Calculated properties

clean Si(001)-2×1, reaction NH3(g) → NH2* + H* (dissociative adsorption) at neighbouring atoms of two dimers in one row (bare Si and bare Si), 2.36 nm² cell | HSE06-D3(BJ)//r2SCAN+rVV10 (remark: r2SCAN+rVV10 missed its lab check on barriers; a state with two lone dangling bonds may have a lower, spin-polarized form) | activation barrier (from the adsorbed state): 1.05 eV | transition-state energy (relative to the separated reactants): -0.61 eV | reverse barrier: 1.42 eV
β-Si3N4(0001) with surface group densities of 6.0 nm⁻² for NH2 and 6.0 nm⁻² for NH, etch step (*N)2(*NH)Si(CH3) + HF(g) + H2O(g) → (*N)2SiF(CH3)···*NH2 + H2O(g) (HF adding across the Si-N back bond (to *NH), with H2O as the proton's relay), 1.50 nm² supercell | HSE06-D3(BJ)//r2SCAN+rVV10 with a CCSD(T) cluster correction (remark: r2SCAN+rVV10 missed its lab check on barriers; a proton is already shared or passed in the adsorbed state) | activation barrier (from the start of the path): 1.36 eV
OH-terminated α-cristobalite SiO2(101) with 4.9 OH nm⁻² as single silanols, reaction O-H* + GeCl4 + pyridine → O-GeCl3* + pyridine·HCl (first ligand exchange), 1.63 nm² surface cell | r2SCAN+rVV10 (remark: this method missed its lab check on barriers) | activation barrier (from the adsorbed state): 0.50 eV | transition-state energy (relative to the separated reactants): -0.90 eV | reverse barrier (from an intermediate): 0.88 eV | overall barrier (largest rise from any state to a later one, desorption included): 1.44 eV
amorphous Si2N2O with NH2, OH and NH surface densities of 1.7, 3.4 and 3.4 nm⁻², respectively, etch step (*N)(*O)2Si(NH2) + H2O(g) → (*N)(*O)2Si(OH) + NH3(g) (H2O replacing NH2), fourfold-coordinated Si, initially 1.63/1.64 Å from its O neighbors and 1.71/1.72 Å from its N neighbors, 1.71 Å bond dissociates, 1.18 nm² simulation cell | r2SCAN+rVV10 (remark: this method missed its lab check on barriers; its edge-sharing tetrahedra may be unusually reactive; one patch of a glass that a learned potential made; one site of one small amorphous model; the surface is metastable, as it has a lower form) | activation barrier (from the adsorbed state): 1.36 eV | transition-state energy (relative to the separated reactants): 0.45 eV | reverse barrier (from the adsorbed products): 1.40 eV